Calculated properties

formula	case	theory	remark	result
amorphous Si3N4 surface with 4.3 NH2 nm⁻² and 4.3 NH nm⁻²	reaction N-H* + LaCp3 → N-La(C5H5)2* + CpH (LaCp3 = tris(cyclopentadienyl)lanthanum), surface cell area 1.16 nm², p = 10 Pa	transition-state theory on r2SCAN+rVV10	this method missed its lab check on sticking probabilities; crowded by its periodic images; its edge-sharing tetrahedra may be unusually reactive; one patch of a glass that a learned potential made; the slab has a lower form	lg(r_net / s⁻¹) per site, competing pathways excluded, T = 150 °C 2.6; lg(r_net / s⁻¹) per site, competing pathways excluded, T = 250 °C 3.6; lg(r_net / s⁻¹) per site, competing pathways excluded, T = 350 °C 3.0; lg(r_net / s⁻¹) per site, competing pathways excluded, T = 450 °C 2.4
Co(0001) (clean surface)	reaction Ru(EtCp)2 → C14H17Ru* + H* (by C-H scission; Ru(EtCp)2 = bis(ethylcyclopentadienyl)ruthenium) at a full inhibitor layer of butanethiol (bound by BuSH → C4H9S* + ½ H2; 6.1 per nm²), surface cell area 1.47 nm², p = 10 Pa	transition-state theory on optB88-vdW//r2SCAN+rVV10	not checked against measurements; a surface atom is drawn up, over an unknown barrier; from a constrained structure, not a true saddle; the final products' energy is unknown; with estimated vibrations	lg(r_net / s⁻¹) per site, competing pathways excluded, T = 150 °C -52.2; lg(r_net / s⁻¹) per site, competing pathways excluded, T = 250 °C -42.5; lg(r_net / s⁻¹) per site, competing pathways excluded, T = 350 °C -35.9
amorphous Al2O3 with 7.2 OH per nm²	reaction [C4H12NSi]* + Mo(C6H6)2 → [C4H12NSi]Mo(C6H6)* + C6H6 at a full inhibitor layer of bis(dimethylamino)dimethylsilane (bound by SiMe2(NMe2)2 + H* → SiC4H12N* + C2H7N; 1.8 per nm²), 1.11 nm² cell, gas at 10 Pa	transition-state theory on r2SCAN+rVV10	not checked against measurements; a structure isn't fully relaxed; from a constrained structure, not a true saddle; one patch of a glass that a learned potential made; the slab has a lower form; the true top may be higher; with estimated vibrations	lg(r_net / s⁻¹) per site, competing pathways excluded, T = 150 °C -20.7; lg(r_net / s⁻¹) per site, competing pathways excluded, T = 250 °C -16.6; lg(r_net / s⁻¹) per site, competing pathways excluded, T = 350 °C -13.7
OH-terminated amorphous SiO2 (4.1 OH nm⁻²)	reaction O-[C6H12BO2]* + MoCl5 → O-MoCl4* + [C6H12BO2]Cl at a full inhibitor layer of pinacolborane (bound by HBpin + H* → BC6H12O2* + H2; 2.8 per nm²), surface cell area 1.45 nm², p = 10 Pa	transition-state theory on HSE06-D3(BJ)//r2SCAN+rVV10	not checked against measurements; one patch of a glass that a learned potential made; the reference layer relaxed to a lower form; the slab has a lower form; with estimated vibrations	lg(r_net / s⁻¹) per site, competing pathways excluded, T = 250 °C -15.7; lg(r_net / s⁻¹) per site, competing pathways excluded, T = 400 °C -12.3; lg(r_net / s⁻¹) per site, competing pathways excluded, T = 550 °C -10.1
amorphous HfO2 with 6.7 OH per nm²	reaction O-H* + HfCpCl3 → O-Hf(C5H5)Cl2* + HCl (HfCpCl3 = trichloro(cyclopentadienyl)hafnium) at a full inhibitor layer of (dimethylamino)trimethylsilane (bound by SiMe3(NMe2) + H* → SiC3H9* + C2H7N; 2.5 per nm²), less one molecule per cell,, 1.19 nm² cell, gas at 10 Pa	transition-state theory on optB88-vdW//r2SCAN+rVV10	not checked against measurements; one patch of a glass that a learned potential made; with estimated vibrations	lg(r_net / s⁻¹) per site, competing pathways excluded, T = 150 °C 0.5; lg(r_net / s⁻¹) per site, competing pathways excluded, T = 250 °C 0.4; lg(r_net / s⁻¹) per site, competing pathways excluded, T = 350 °C 0.1
Mo(110) (clean surface)	reaction MoCl5 → MoCl4* + Cl* at a full inhibitor layer of benzotriazole (bound by benzotriazole → C6H5N3*; 2.0 per nm²), surface cell area 1.54 nm², p = 10 Pa	transition-state theory on r2SCAN+rVV10	not checked against measurements; an upper limit; the inhibitors move aside, over an unknown barrier; with estimated vibrations	lg(r_net / s⁻¹) per site, competing pathways excluded, T = 250 °C 4.1; lg(r_net / s⁻¹) per site, competing pathways excluded, T = 400 °C 4.1; lg(r_net / s⁻¹) per site, competing pathways excluded, T = 550 °C 4.0
Cu(111) (clean surface)	reaction MoOCl4 → MoOCl3* + Cl*, surface cell area 0.88 nm², p = 10 Pa	transition-state theory on r2SCAN+rVV10	this method missed its lab check on sticking probabilities; the product can fall back, so it assumes a further step that takes 1 s	lg(r_net / s⁻¹) per site, competing pathways excluded, T = 150 °C 2.7; lg(r_net / s⁻¹) per site, competing pathways excluded, T = 250 °C 2.3; lg(r_net / s⁻¹) per site, competing pathways excluded, T = 350 °C 2.0; lg(r_net / s⁻¹) per site, competing pathways excluded, T = 450 °C 1.8
a-MoO3 surface (4.1 OH nm⁻²) representing the native oxide of molybdenum	reaction [C4H9S]* + MoO2Cl2 → Cl* + [C4H9S]MoO2Cl at a full inhibitor layer of butanethiol (bound by BuSH + OH* → C4H9S* + H2O; 4.1 per nm²), surface cell area 1.46 nm², p = 10 Pa	transition-state theory on rev-vdW-DF2//r2SCAN+rVV10	not checked against measurements; no saddle was found; one patch of a glass that a learned potential made; the products lie above the transition state; with estimated vibrations	lg(r_net / s⁻¹) per site, competing pathways excluded, T = 250 °C -8.4; lg(r_net / s⁻¹) per site, competing pathways excluded, T = 400 °C -5.2; lg(r_net / s⁻¹) per site, competing pathways excluded, T = 550 °C -3.3
bare Ru(0001)	reaction [CHO2]* + HfCl4 → Cl* + [CHO2]HfCl3* at a full inhibitor layer of HCOOH (bound by HCOOH → CHO2* + ½ H2; 7.6 per nm²), 1.57 nm² cell, gas at 10 Pa	transition-state theory on r2SCAN+rVV10	not checked against measurements; from a constrained structure, not a true saddle; the product can fall back, so it assumes a further step that takes 1 s; the top may be a constrained point on the way into the layer; with estimated vibrations	lg(r_net / s⁻¹) per site, competing pathways excluded, T = 150 °C 0.3; lg(r_net / s⁻¹) per site, competing pathways excluded, T = 250 °C -2.2; lg(r_net / s⁻¹) per site, competing pathways excluded, T = 350 °C -3.9
bare W(110)	reaction MoOCl4 → MoOCl3* + Cl* at a full inhibitor layer of acetic acid (bound by AcOH → C2H3O2* + ½ H2; 7.4 per nm²), less one molecule per cell,, 1.48 nm² cell, gas at 10 Pa	transition-state theory on r2SCAN+rVV10	not checked against measurements; a product has no bond to the surface, and might desorb; each molecule is taken to wait as the bound ion; the adsorbed precursor is ionized, so this holds only at about one per cell; the inhibitors move aside, over an unknown barrier; the product can fall back, so it assumes a further step that takes 1 s; the top may be a constrained point on the way into the layer; with estimated vibrations	lg(r_net / s⁻¹) per site, competing pathways excluded, T = 250 °C -7.0; lg(r_net / s⁻¹) per site, competing pathways excluded, T = 400 °C -5.7; lg(r_net / s⁻¹) per site, competing pathways excluded, T = 550 °C -4.9
amorphous TiO2 with 4.1 OH per nm²	reaction Mo(MeCp)(CO)2(NO) → Mo(MeCp)(CO)(NO)* + CO (Mo(MeCp)(CO)2(NO) = dicarbonyl(methylcyclopentadienyl)(nitrosyl)molybdenum), 1.46 nm² cell, gas at 10 Pa	transition-state theory on HSE06-D3(BJ)//r2SCAN+rVV10	r2SCAN+rVV10 missed its lab check on sticking probabilities; one patch of a glass that a learned potential made; with estimated vibrations	lg(r_net / s⁻¹) per site, competing pathways excluded, T = 150 °C -6.5; lg(r_net / s⁻¹) per site, competing pathways excluded, T = 250 °C -5.7; lg(r_net / s⁻¹) per site, competing pathways excluded, T = 350 °C -5.1; lg(r_net / s⁻¹) per site, competing pathways excluded, T = 450 °C -4.7
hydroxylated monoclinic ZrO2(-111), with 4.5 bridging OH per nm²	reaction HfCp2Me2 → Hf(C5H5)2Me* + Me* (HfCp2Me2 = bis(cyclopentadienyl)dimethylhafnium), 1.33 nm² cell, gas at 10 Pa	transition-state theory on ωB97M-V//r2SCAN+rVV10	r2SCAN+rVV10 missed its lab check on sticking probabilities; a lower path may exist; includes a rearrangement of the surface; the product can fall back, so it assumes a further step that takes 1 s; with estimated vibrations	lg(r_net / s⁻¹) per site, competing pathways excluded, T = 150 °C 1.1; lg(r_net / s⁻¹) per site, competing pathways excluded, T = 250 °C -2.0; lg(r_net / s⁻¹) per site, competing pathways excluded, T = 350 °C -4.2; lg(r_net / s⁻¹) per site, competing pathways excluded, T = 450 °C -5.7